First-principles data

r²SCAN predicts that Ta2HgO6 in Pnma, No. 62 has a volume per atom of 13 A^3/atom.
r²SCAN predicts that the (10-11) surface of MgCa2SiF2 in P63/mmc, No. 194 has an E_surf of 0.7 J/m2.
r²SCAN gives AlMgLiF6 in P321, No. 150 (temperature: 300) a LTC in the direction of easiest heat flow at 300 K from the phonon Boltzmann equation at the r2SCAN level of 5.92 W m⁻¹ K⁻¹, an isotopically pure average lattice thermal conductivity at 300 K (r2SCAN, BTE) of 5.82 W m⁻¹ K⁻¹, a proportion of heat-carrying phonon scattering due to four-phonon interactions in an r2SCAN BTE calculation at 300 K of 6.0 %, a Λ at κ_cum/κ_L = 0.5 (r2SCAN phonon BTE, 300 K) of 25.3 nm, a lattice thermal conductivity κ_a at 300 K from r2SCAN BTE calculations of 5.72 W m⁻¹ K⁻¹ and a component of the lattice thermal conductivity tensor along b at 300 K (DFT-r2SCAN, BTE) of 5.72 W m⁻¹ K⁻¹.
r2SCAN+U+rVV10 gives NiAs2O6 in P-31m a bulk elastic modulus of 182 GPa.
HSE06 predicts that BeP2 in I-42d has a computed energy band gap of 0.5 eV.
r²SCAN predicts that Ni3As in I-4, No. 82 has a shear modulus G of 44 GPa and a Young's modulus of 123 GPa.
HSE06 predicts that Mg2ZnAs2 in Fdd2 (carriers: both) has a minimum vertical separation between the two lowest conduction bands near the CBM (HSE06, up to 5 eV) of 0.90 eV, a smallest principal hole effective mass (HSE06) of 0.35 m_0, a largest principal hole effective mass (HSE06) of 0.65 m_0, an assured valence-band density of states effective mass at the HSE06 level of 0.34 m_0, a p-type Fermi surface complexity factor calculated with the HSE06 hybrid functional of 0.7 and an assured N_v*K* for holes (HSE06) of 0.7.
r2SCAN+rVV10 gives AlSi2Se6 in I-42d, No. 122 (remark: the magnetic order is undecided) a total magnetic moment per atom of 0.1 μ_B/atom.
r²SCAN gives HfGe in Cmcm an E_f of -0.7 eV/atom.
r2SCAN+rVV10 gives the (011) surface of ordered Cs2Te1.5S1.5 in P1, No. 1 an E_surf of 0.3 J/m2.
r²SCAN gives PdNi2Fe in P4/mmm, No. 123 a volume per atom of 12 A^3/atom.
r²SCAN gives Nb2Hf2C3 in C2/m, No. 12 a ρ of 10.23 g cm⁻³, an energy above the convex hull of competing phases of 20 meV per atom, an E_coh per atom of 7.77 eV/atom and a DOS(E_F) of 0.30 per eV per atom.
r²SCAN gives Sc4O3N in R-3m, No. 166 a volume per atom of 11 A^3/atom.
r²SCAN gives Mn2MoVSi2 in P-62m, No. 189 a magnetic-moment-induced volume change ΔV/V of 6.31 % and a magnetic deformation Σ_M of 1.36 %.
r2SCAN+rVV10 predicts that SiSF8 in R3, No. 146 has an E_f of -2.5 eV/atom.
r²SCAN gives ordered CdSe0.25S0.75 in P-43m, No. 215 (carriers: holes, per-atom: 0.1) a r2SCAN T_c for p-type doping of 0.1 holes per atom of 0.0 K, a r2SCAN superconducting transition temperature from anisotropic theory with 0.1 holes per atom of 0.0 K, a r2SCAN electron-phonon coupling constant λ at a doping of 0.1 holes per atom of 0.17 and a logarithmic average phonon frequency ω_log at 0.1 holes per atom in r2SCAN of 8.2 meV.